Computed values

With r2SCAN+rVV10, we obtain for monoclinic KNaLiBr3 (P2_1/m) an E_above_hull of 33 meV/atom, an E_coh per atom of 3.16 eV atom⁻¹ and a crystallographic density D_x of 2.97 g/cm3.

Calculations on orthorhombic Ti4PdC2 (Cmcm) with r2SCAN meta-GGA yield a first-neighbor distance r(Ti–C) of 2.11 Å and a first-neighbor distance r(Ti–Pd) of 2.51 Å.

With r2SCAN meta-GGA, we obtain for orthorhombic Rh5CuAl6 (Immm) a plasma energy ħω_p of 4.39 eV, a Fermi velocity v_F (rms) of 5.92 ×10⁵ m/s, an interconnect figure of merit ρλ of 16.7 ×10⁻¹⁶ Ω m², a min. plasma freq. of 3.47 eV, a max. plasma freq. of 5.17 eV and a product of resistivity and electron mean free path along the most favourable axis of 11.1 ×10⁻¹⁶ Ω m².

With r2SCAN meta-GGA, we obtain for cubic Hf6Zn23Si (Fm-3m) a shear modulus G of 65.7 GPa, an elastic modulus of 166 GPa, a negative ratio of transverse to axial strain of 0.27, a crystallographic density D_x of 9.52 g/cm3, a hydrostatic bulk modulus of 118 GPa and a universal elastic anisotropy index of 0.27.

With r2SCAN meta-GGA, we obtain for CdP6N12H4 (Cmce) an electron DOS mass m_de of 2.1 m0, a N_c at 300 K of 7.5e+19 cm⁻³, a CB1–CB2 separation of 0.00 eV, a hole effective mass m_h* of 3.5 m0, a density of states effective mass of holes of 5.8 m0 and an effective density of states at the valence band edge at 300 K of 3.5e+20 cm⁻³.

Calculations on the Mössbauer hyperfine parameters of 119Sn in tetragonal Ba4SnBi4 (P4_2/nmc) with r2SCAN+rVV10 yield a δ(Sn) relative to CaSnO3 or SnO2 of 1.98 mm/s, a QS(Sn) of 0.01 mm/s, an electric field gradient V_zz at Sn of -0.085 ×10²¹ V/m² and an EFG asymmetry (Sn) of 0.00.

Calculations on triclinic Ca3Be2(HPO4)2(PO4)2·4H2O (P-1) with r2SCAN meta-GGA yield a first-neighbor distance r(H–O) of 0.98 Å, a first-neighbor distance r(P–O) of 1.52 Å, a first-neighbor distance r(Be–O) of 1.60 Å and a first-neighbor distance r(Ca–O) of 2.30 Å.

With r2SCAN meta-GGA, we obtain for tetragonal ordered Rb0.5Na0.5N2 (I4_1/amd) a N(E_F) of 0.34 per eV per atom.

With r2SCAN+U shifted to the HSE06 gap, we obtain for cubic KBa4U3O12 (Im-3m) a threshold energy for direct absorption of 10 per micrometer of 5.91 eV, an α at 589 nm (direct transitions only) of 0.00 per μm and an ideal solar cell efficiency η (thickness L = 0.5 μm, direct absorption) of 0.0 %.

With r2SCAN meta-GGA, we obtain for Cs2Al2O(PO4)2 (P-1) a shear modulus G of 20.1 GPa, an elastic modulus of 49.9 GPa, a negative ratio of transverse to axial strain of 0.24, a crystallographic density D_x of 3.48 g/cm3, a hydrostatic bulk modulus of 29.8 GPa and a universal elastic anisotropy index of 1.8. Measurements on Cs2Al2O(PO4)2 (triclinic) find a density of 3.502 g/cm³ (single crystal, calculated from X-ray cell).

With r2SCAN+rVV10, we obtain for rhombohedral Ti2Se2S (R-3m) an electric field gradient V_zz at S of -1.14 ×10²¹ V/m², an EFG asymmetry (S) of 0.00, a size of the S NMR quadrupolar coupling C_Q of 1.91 MHz and a S NQR frequency ν_NQR (highest line) of 0.953 MHz.

With r2SCAN meta-GGA, we obtain for cubic Co3InN (Pm-3m) a n(Co 3d) per atom summed over filled states of 7.8, an occupied Co 3d band center relative to the Fermi level of -2.30 eV, a n(In 5s) per atom summed over filled states of 1.2, an occupied In 5s band center relative to the Fermi level of -7.42 eV, a n(In 5p) per atom summed over filled states of 2.4 and an occupied In 5p band center relative to the Fermi level of -4.15 eV.